DFT results

crystal & space group & case & method & magnetic moment [Bohr magnetons per atom] & observed \\
\hline
SrVF6 & R-3m & spins ferromagnetic & B3LYP & 0.12 & - \\
BaMnO4Sr & I4mm, tetragonal & - & PBEsol+SOC & 0.00 & - \\
Ba2F6Fe & I4/mmm, tetragonal & - & LDA & 0.44 & - \\
C10H24N2NiO6 & C2, monoclinic & external pressure of 4 GPa & r²SCAN+SOC & 0.05 & - \\
AlMn2Pd3 & P4mm, tetragonal & AFM stacking of FM (001) layers & PBEsol & 0.04 & - \\
Al5CoNi4 & P3m1, trigonal & external pressure of 8 GPa & HSE06 & 0.23 & - \\
Mn2Co3Pt4Ni3 & P2/m & - & r2SCAN & 1.39 & - \\
IrTl2BiO8 & Cmmm & - & TM & 0.14 & - \\
MgV5O12 & C2 & +2% uniaxial strain along [100], other dimensions held & PBEsol & 0.17 & - \\
Ba3NiO4 & R-3c, rhombohedral & uniaxially strained by +2% along [0001] & WC & 0.25 & - \\
MnCu2TeO6 & R3 & - & PBEsol & 0.20 & - \\
Fe3Pt & Pm-3n & spins 120° order & AM05 & 0.00 & Fe3Pt (Cu3Au (L1_2) type, ordered, Pm-3m): saturation moment per atom = 2.2 μB (extrapolated to 0 K, magnetization) \\